| crystal | case | functional | remark | energy measured from that of the polar configuration [meV per 5-atom cell] |
|---|---|---|---|---|
| an α-In2Se3-type monolayer of In2Se3 | in a form with sixfold metals and the middle anion moved towards a lower metal, on its own relaxed lattice | DFT (LDA) | not checked against measurements | -41.00 |
| α-In2Se3-structured Ga2Se3 single layer | at -1% biaxial strain, in a form with sixfold metals and the middle anion centred (AbCaB), on the polar form's lattice | HSE06 on r2SCAN+rVV10 geometries | not checked against measurements | 468.04 |
| α-In2Se3-structured Ga2S3 single layer | at -2% biaxial strain, in a form that is polar, but stacked as AbBaC, on the polar form's lattice | DFT (LDA) | not checked against measurements | 12.40 |
| an α-In2Se3-type monolayer of In2S3 | at +4% biaxial strain, in a form with sixfold metals and the middle anion centred (AbCaB), on the polar form's lattice | HSE06 on r2SCAN+rVV10 geometries | not checked against measurements | 315.61 |